Crystal & Space group & System & Method & Remark & Result \\
\hline
zincblende GeSi & - & hafnium at the germanium position, ordered host, charge-neutral defect with hafnium relaxed off-center, defect density 1E20/cm³ & HSE06 (partly with r2SCAN force constants) + T-matrix and Boltzmann transport & the same calculation in r2SCAN missed its lab check; from a small supercell, whose images affect the defect strongly; the real, disordered material conducts heat much less well & lattice thermal conductivity at room temperature with defect scattering from the mass difference only 53.2 W m-1 K-1; κ$_{lat}$ at room temperature with the defect modeled as a pure force-constant perturbation 38.5 W m-1 K-1 \\
NCO⁻ + SiF fragmentation channel in DEA to gaseous SiF(NCO) & - & - & CCSD(T)//ωB97X-D3(BJ) & not checked against measurements & 0 K thermochemical threshold energy 1.35 eV \\
baddeleyite-type hafnium oxide & - & lanthanum at the hafnium position, charge -1, atom: Hf with 7 O at 2.04 to 2.26 Å, 3.4 Å from the defect & r2SCAN meta-GGA & - & Hf Bader charge q (ground state) 2.63 e; Bader charge difference Δq of Hf (defective minus pristine crystal) -0.02 e \\
atomic H adsorbed on a free monolayer of MoS2, with one top S in 16 missing & - & at an adsorbate coverage of 0.72 per square nanometre & rev-vdW-DF2//r2SCAN+rVV10 & not checked against measurements & ΔE$_{ads}$ (negative means binding) -2.66 eV; E$_{ad}$ referenced to 0.5 H$_{2}$ -0.23 eV \\
P in place of one Zr atom 1.1 Å below the Si-terminated ZrSi2(021) surface & - & axes c < a < b, P relaxes off the site & RPBE on rescaled rev-vdW-DF2 geometries & the same calculation in rev-vdW-DF2 missed its lab check on pure metals; a whole plane shifted sideways, so it may depend on the slab's size; metastable, as a structure with a displaced host atom lies lower; reference state: metastable, as a structure with a displaced host atom lies lower & segregation energy E$_{seg}$ with respect to the same type of site at a depth of 4.6 Å (negative if this site is favoured) -0.82 eV \\
amorphous form of AlN & - & - & DD-PBE0 on r2SCAN+rVV10 cells & a learned potential made the glass & calculated HOMO–LUMO gap including tail states 4.12 eV \\
ferroelectric LiTaO3 & R3c & Cu on Li's site & r2SCAN with HSE06 band edges & this method missed its lab check on levels & 0–0 transition energy for hole capture starting from charge state 0 2.94 eV; d$_{FC}$ (hole capture, initial charge state 0) 1.17 eV; mean phonon energy ħω for hole capture at q = 0 46 meV; lower limit of the Huang-Rhys parameter for hole capture at q = 0 25.4; classical nonradiative hole-trapping barrier (defect charge 0 before capture) 0.67 eV; PL FWHM (300 K, hole capture, initial charge 0) 0.65 eV \\
Si$_{2}$N$_{2}$O with an amorphous structure & - & reaction Si-N + NH3 → Si-NH2 + H-N of one molecule with one Si-N bond, at one 1.79 Å bond picked for a low transition state, with the attacked Si bonded to 4 N, and the leaving N to 3 Si at angles of 93° and 156° to the bond, before the molecule comes & r2SCAN+rVV10 & a learned potential made the glass & attacked-Si Bader charge 3.08 e; partial charge (Bader) on the leaving N -2.30 e \\